* wurtzite AlN (P63mc), Ca_Al–Ca_Al, charge 0, spin 1, about C1 symmetry, nucleus: Al with 4 N at 1.85 to 1.90 Å, 3.45 Å from the atom with the most spin: DD-PBE0 on HSE06 geometries (remark: the isotropic part lacks core polarization) isotropic ²⁷Al HFCC -15.1 MHz, ²⁷Al anisotropic hyperfine constant b (A∥ = a + 2b) 0.36 MHz